compound, system, theory, remark, "photon energy of vertical emission on electron capture at charge -1, if radiative [eV]", vertical photoionization energy for electron emission from charge state -2 [eV]
baddeleyite-type HfO₂, "point defect Pb_Hf, total magnetization (μB): 1 for q = -1, 0 for q = -2", DD-r²SCAN, one charge is never the lowest (negative U); such values missed their lab check, 1.94, 4.11